Calculated properties

Zr3Ru2Zn intermetallic (P4/mmm) / r²SCAN / ΔEf: -0.57 eV atom⁻¹
Ag2Mg3F8 (C2/m) / r²SCAN / ΔEf: -2.96 eV atom⁻¹
NaUBrCl4 (C2/m) / r2SCAN+U / ΔEf: -1.98 eV atom⁻¹
La2MgPd2 intermetallic (P4/mbm) / r²SCAN / ΔEf: -0.74 eV atom⁻¹
VZn3 (R-3m) / r²SCAN / ΔEf: -0.06 eV atom⁻¹
copper iron bromide CuFeBr4 (I-4) / r2SCAN+U+rVV10 / ΔEf: -0.56 eV atom⁻¹
ordered Sr1.5Ca0.5Au (C2/m) / r²SCAN / ΔEf: -0.56 eV atom⁻¹
yttrium scandium arsenide YSc4As5 (Immm) / r²SCAN / ΔEf: -1.62 eV atom⁻¹